First-principles data

BaSiP2O8 (C2/m), -0.8% biaxial strain in the (001) plane
functional: MACE-MPA-0 (machine-learned potential)
E(ε) − E(0): 1.328 meV atom⁻¹
mean in-plane stress (negative in compression): -2.067 GPa

ZrSnPt2Se8 (C2/m)
functional: DFT (LDA)
remark: doubtful: it includes the strain energy of another functional's geometry
relative energy vs. P2/m ordering: -8.257 meV atom⁻¹